Calculated properties

compound  symmetry  theory  result
triclinic BiCuIrO₅  P1̄, #2  r2SCAN+U  number of electrons in occupied 6s states per Bi atom 1.7; occupied Bi 6s band centre relative to E_F -9.60 eV; number of electrons in occupied 6p states per Bi atom 1.3; occupied Bi 6p band centre relative to E_F -4.72 eV; number of electrons in occupied 3d states per Cu atom 9.2; occupied Cu 3d band centre relative to E_F -4.20 eV
orthorhombic Ag₂SbTe  Amm2, #38  r2SCAN meta-GGA  number of electrons in occupied 5s states per Te atom 1.9; occupied Te 5s band centre relative to E_F -11.51 eV; number of electrons in occupied 5p states per Te atom 4.4; occupied Te 5p band centre relative to E_F -3.18 eV
rhombohedral Rb₂Ba(SeO₃)₂  R3̄m, #166  r2SCAN+rVV10  number of electrons in occupied 2p states per O atom 5.1; band center ε_2p − E_VBM of occupied O states -2.13 eV
Ba5PtAg2O  Cmc21  r2SCAN meta-GGA  number of electrons in occupied 2p states per O atom 5.3; occupied O 2p band centre relative to E_F -3.62 eV